## ferroelectric orthorhombic HfO2, nitrogen incorporated on the oxygen sublattice adjacent to nitrogen incorporated on the oxygen sublattice, charge -1, spin 1/2, on the O site with 3 Hf at a mean 2.10 Å and the O site with 4 Hf at a mean 2.18 Å, about C1 symmetry, nucleus: O with 3 Hf at 2.05 to 2.13 Å, 2.81 Å from the atom with the most spin
r2SCAN on HSE06 geometries results
remark: this charge is never the stable one; the electron may be partly the host's own
nuclear quadrupole coupling constant of ¹⁷O: 1.80 MHz
integrated spin magnetization in the atom's Voronoi volume: 0.024 electrons